First-principles data

Compound; Space group; System; Functional; Remark; Result
FeCo4NiPd2; Cm; -; EAM (force field); -; "shear modulus (Hill average) 54.51 GPa; Young's modulus (Hill average) 147.3 GPa; highest zone-centre vibration of the computed cell 289.5 cm⁻¹; energy of mixing from FeCo4Pd3 and FeCo4Ni3 in the Pm structure 12.80 meV/atom; Poisson's ratio (Hill average) 0.351; longitudinal speed of sound in a polycrystal 4.994 km/s"
Ta4VMoC4; P-1; -; hybrid DFT (HSE06); -; density of states within about 0.4 eV of the Fermi level 0.436 states/eV per atom
La2Pt4ZnGa3; P-4m2; v_Pt^{×} defect (site 3 of 3), 30-atom cell; HISS; -; density of states within about 0.4 eV of the Fermi level 0.500 states/eV per atom
GeAs2Te4; R-3m; Br substituting for Te (6-fold site), 1 in 16; hybrid DFT (HSE06); -; "calculated widest gap near the Fermi level 0.558 eV; calculated gap between filled and empty levels 0.000 eV"
(110)-oriented Ni3Te2Se4 surface; C2/m; 10.8 Å film; SOGGA; -; work function 5.11 eV
ZrNbAlC; P6_3mc; Ta_Nb defect, 1 in 8; PET-MAD-S 1.6 (machine-learned potential); -; substitution energy -0.05 eV
(100)-oriented ordered AlP0.4As0.6 surface; C2; 4.4 Å film; BEEF-vdW; doubtful: the gap is so narrow that the bands may be crossed or inverted; calculated smallest direct gap 0.334 eV
ordered FeGe0.5Si0.5; P4/mmm; Sb_Si defect, 1 in 8; r2SCAN+SOC; -; substitution energy 3.21 eV